Simulation summary

crystal & symmetry & system & functional & remark & result \\
\hline
yttrium tetraboride & No. 127 & Ga at the B position (site 1 of 3), 1 of 32 replaced & PET-MAD-S 1.6 (machine-learned potential) & - & substitution energy 4.55 eV \\
yttrium sesquisulfide & No. 62 & As at the S position (5-fold site), dopant: As, 8.33% & optB88-vdW+SOC & - & net magnetic moment of the simulation cell (spin only) 0.986 Bohr magnetons; maximum local spin moment 0.276 Bohr magnetons; magnitude of the largest atomic orbital magnetic moment 0.018 Bohr magnetons \\
Ge1 Ni1 Pd1 & No. 189 & - & rSCAN & - & DOS within ~0.4 eV of E_F 0.410 states/eV per atom \\
Al1 Cu2 In1 Te4 & No. 121 & - & hybrid DFT (HSE06) & - & lattice parameter a 6.141 Å; cell parameter along the c axis 12.32 Å; mass per unit volume 5.570 g/cc; mean nearest-neighbor separation 2.634 Å; shortest interatomic distance d_min 2.603 Å \\
Hg2SnSiAs4 & I-4 & (100) surface, 12.0 Å film & DFT-PBEsol & - & CBM depth below vacuum 4.36 eV \\
chalcopyrite copper thiogallate & No. 122 & C at the Ga position, dopant: C, 25% & DFT-PBEsol & - & calculated gap between the highest occupied and lowest unoccupied levels 0.000 eV \\
Al1 Cu3 In2 Y3 & No. 38 & - & DFT (r2SCAN) & - & average distance d_avg from Al to the 12 nearest atoms 3.022 Å \\
In1 Sn1 (110) & No. 141 & film thickness 5.1 Å & DFT (r2SCAN) & - & mean nearest-neighbor separation 3.206 Å; separation of the film's two opposite outermost atomic planes 3.679 Å; shortest interatomic distance d_min 3.149 Å \\
Al1 Ir1 V6 & No. 200 & neutral vanadium-on-Ir antisite, 32-atom supercell & mBEEF & - & DOS within ~0.4 eV of E_F 0.889 states/eV per atom \\
Al1 H6 Li1 Rb2 (110) & No. 225 & film thickness 5.6 Å & HISS & - & calculated direct band gap 3.750 eV \\
Ga3 Mg3 Zr2 & No. 47 & Ag at the Mg position (site 1 of 3), 1 of 12 replaced & hybrid DFT (HSE06) & - & substitution energy -0.16 eV \\
As3 B5 P1 Sb1 & No. 160 & - & r2SCAN+D3(BJ)-ATM & - & calculated direct band gap 1.719 eV \\
In3Ga3AlP7 & R3m & Cd substituting for In (site 3 of 3), 1 in 9 & hybrid DFT (HSE06) & doubtful & calculated largest spacing between adjacent energy levels near the Fermi level 1.569 eV; net magnetic moment of the simulation cell (spin only) 0.000 Bohr magnetons; maximum local spin moment 0.000 Bohr magnetons \\
AuAsO4 & I-4 & - & DFT (r2SCAN) & doubtful & hole eff. mass (directional harmonic avg.) 3.749 m₀ \\
As1 Cu1 Se1 (100) & No. 62 & film thickness 5.8 Å & optB88-vdW & - & DOS within ~0.2 eV of E_F 0.090 states/eV per atom \\
Al1 Lu2 Nb1 O7 & No. 8 & neutral Lu vacancy, 33-atom supercell, elemental reference states & mBEEF & doubtful: it includes the strain energy of another functional's geometry & ΔE_f 13.36 eV \\
Br2 Cl1 Cs2 Hg2 I3 & No. 6 & - & DFT-PBEsol & - & E_form -1.09 eV/atom \\
Fe3 V1 Zr2 & No. 166 & Sc at the Zr position, 1 of 8 replaced & DFT (r2SCAN) & doubtful & DOS within ~0.4 eV of E_F 0.753 states/eV per atom; spin polarization near E_F 19.90 %; net magnetic moment of the simulation cell (spin only) 15.11 Bohr magnetons; maximum local spin moment 2.454 Bohr magnetons \\
C1 N1 Sc3 Sn1 & No. 164 & O at the N position, 1 of 6 replaced & DFT-PBEsol & - & DOS within ~0.4 eV of E_F 0.338 states/eV per atom \\
Mo2 Ta3 W2 & No. 2 & - & vdW-DF-cx & doubtful: it includes the strain energy of another functional's geometry & E_form -0.09 eV/atom \\
ordered CdS₀.₂₅Se₀.₇₅ & No. 38 & neutral Cd vacancy (next to 4 Se), 32-atom supercell & DFT (r2SCAN) & doubtful: the moment doesn't fit the electron count, so bands are partly filled on this k-mesh & net magnetic moment of the simulation cell (spin only) 1.772 Bohr magnetons; maximum local spin moment 0.265 Bohr magnetons \\
Sc5RhIn4 & P4/mmm & (101) surface, 12.5 Å film & MGGAC & doubtful & spin polarization near E_F 14.46 % \\
Al5 In3 N7 P1 & No. 156 & neutral In-on-Al antisite (site 5 of 5), 48-atom supercell & DFT (r2SCAN) & - & average outward breathing displacement of the defect's nearest neighbours 0.161 Å; maximum host-atom displacement Δr_max 0.375 Å \\
tin dibromide (101̄1) & No. 176 & film thickness 8.1 Å & DFT (LDA) & - & CBM depth below vacuum 3.72 eV \\
B2 O6 Pb1 Ra1 & No. 148 & neutral native O interstitial, 40-atom supercell & hybrid DFT (HSE06) & - & maximum host-atom displacement Δr_max 0.291 Å \\
Ag3 In1 Zn3 (0001) & No. 176 & film thickness 11.6 Å & hybrid DFT (HSE06) & - & calculated bandgap energy 0.00 eV \\
Hf3 Mo2 Pd1 & No. 65 & - & DFT (LDA) & - & DOS within ~0.2 eV of E_F 1.002 states/eV per atom \\
Ta2W4Mo & Cm & - & DFT-PBEsol & - & Debye temperature (elastic) 349.6 K \\
BaMgAg2In & I-4m2 & Sr substituting for Ba, 1 in 5 & MACE-MPA-0 (machine-learned potential) & - & substitution energy -0.04 eV \\
Th2S3-type Ti2O3 & Pnma & Pb substituting for Ti (site 2 of 2), 1 in 16 & r2SCAN+rVV10 & - & net magnetic moment of the simulation cell (spin only) 0.000 Bohr magnetons; maximum local spin moment 0.000 Bohr magnetons \\
Pt1 Ta5 & No. 65 & - & DFT (r2SCAN) & - & DOS within ~0.4 eV of E_F 0.776 states/eV per atom \\
CsReF6 & R-3 & (11-20) surface, 8.0 Å film & hybrid DFT (HSE06) & - & calculated bandgap energy 2.06 eV \\